Computed values

r2SCAN+rVV10 with HSE06 band edges run on NH4MgPO4·6H2O (Pmn2_1, #31), oxygen vacancy (V_O), 2a site at x = 0, y = 0.45, z = 0.28, in equilibrium with the competing phases the host would decompose into (remark: further charges may be stable) finished: formation energy (E_F = E_g/2) = 1.47 eV
r2SCAN+rVV10 with HSE06 band edges run on MgCd7Te8 (F-43m), N on Te's site, site 16e at 0.12 0.12 0.12, in the growth that favours it most finished: formation energy (E_F = E_g/2) = 2.51 eV
r2SCAN with HSE06 band edges run on β-PbTeO3, oxygen vacancy (V_O), Wyckoff position 4a at (0.12, 0.48, 0.6), chemical potentials most favourable to the defect finished: formation energy (E_F = E_g/2) = 0.50 eV
r2SCAN with HSE06 band edges run on AgTaO3 (R-3c), interstitial O, in equilibrium with the phases into which the crystal would decompose finished: formation energy (E_F = E_g/2) = 1.80 eV
r2SCAN with HSE06 band edges run on GeSiS4 (I-4, #82), antimony replacing germanium (Sb_Ge), growth conditions most conducive to defect formation finished: formation energy (E_F = E_g/2) = 1.13 eV
r2SCAN with HSE06 band edges run on GaZnON (Pca2_1, #29), oxygen vacancy (V_O), atomic chemical potentials pinned by the products of host decomposition (remark: further charges may be stable) finished: formation energy (E_F = E_g/2) = 1.21 eV
r2SCAN with HSE06 band edges run on TiPt3Na4O8 (C2/m, #12), hydrogen interstitial (H_i), growth conditions most conducive to defect formation (remark: further charges may be stable) finished: formation energy (E_F = E_g/2) = 0.84 eV
r2SCAN with HSE06 band edges run on Be2Si2As3P (C2, #5), aluminum replacing beryllium (Al_Be), growth conditions most conducive to defect formation finished: formation energy (E_F = E_g/2) = 0.47 eV